DFT results

ZrTi3N4O2 in Amm2, no. 38 / DFT (r2SCAN) / mean high-frequency relative permittivity: 7.135 / long-wavelength index of refraction (isotropic average): 2.671
Sr2KTl3O4 in Cm, no. 8 / r²SCAN+D3(BJ) / mean high-frequency relative permittivity: 5.360 / long-wavelength index of refraction (isotropic average): 2.315
TlAt in Fm-3m, no. 225 / SOGGA (remark: doubtful) / mean high-frequency relative permittivity: 8.699 / long-wavelength index of refraction (isotropic average): 2.949
CdSb2 in Pna2_1, no. 33 / DFT (PBEsol) (remark: doubtful) / mean high-frequency relative permittivity: 14.59 / long-wavelength index of refraction (isotropic average): 3.820
ZnCN2 in C2/m, no. 12 / DFT (PBEsol) / mean high-frequency relative permittivity: 5.023 / long-wavelength index of refraction (isotropic average): 2.241
Ag2BaSrSb2 in P-4m2 / DFT (r2SCAN) (remark: doubtful) / mean high-frequency relative permittivity: 9.986 / long-wavelength index of refraction (isotropic average): 3.160
KSePTe in Cc, no. 9 / DFT (PBEsol) (remark: doubtful) / mean high-frequency relative permittivity: 6.126 / long-wavelength index of refraction (isotropic average): 2.475
NaLi5Br2I4 in Cmmm, no. 65 / r²SCAN+D3(BJ) / mean high-frequency relative permittivity: 3.483 / long-wavelength index of refraction (isotropic average): 1.866
CsIBr6 in R-3m / DFT-LDA (remark: doubtful) / mean high-frequency relative permittivity: 9.659 / long-wavelength index of refraction (isotropic average): 3.108
Al2BiSbO8 in Cmmm, no. 65 / DFT-LDA (remark: doubtful) / mean high-frequency relative permittivity: 5.084 / long-wavelength index of refraction (isotropic average): 2.255
AgBiO2 in C2/m / DFT (PBEsol) / mean high-frequency relative permittivity: 6.461 / long-wavelength index of refraction (isotropic average): 2.542
Cs3RbLi2P2 in Pm, no. 6, +1.5% uniaxial deformation along [100] / r²SCAN+D3(BJ)-ATM / mean high-frequency relative permittivity: 5.451 / long-wavelength index of refraction (isotropic average): 2.335